{"compound": "Bi7Ga2O11", "space_group": "Aem2", "method": "r2SCAN+rVV10", "formation energy [eV per atom]": -1.36}
{"compound": "Sc3O4F", "space_group": "Cmcm", "method": "DFT-r2SCAN", "formation energy [eV per atom]": -3.83}